Calculated properties

As2 Se1 Te2, neutral Te on the Se site in a sheet, 60-atom supercell by r2SCAN → calculated widest gap near the Fermi level 0.946 eV, calculated gap between filled and empty levels 0.946 eV
Ga1 Ru2 V2 (Cmcm), (001)-oriented surface, 8.3 Å thick by LDA → density of states within about 0.2 eV of the Fermi level 0.919 states/eV per atom
Co1 Cu3 Y4 (Pmm2), Fe on the Cu site (site 3 of 3), 1 in every 12 substituted by r2SCAN+rVV10 → density of states within about 0.4 eV of the Fermi level 0.833 states/eV per atom
orthorhombic perovskite BTO, As on the Ti site, 1 in every 6 substituted by MS1 (remark: doubtful: it includes the strain energy of another functional's geometry) → substitution energy 7.11 eV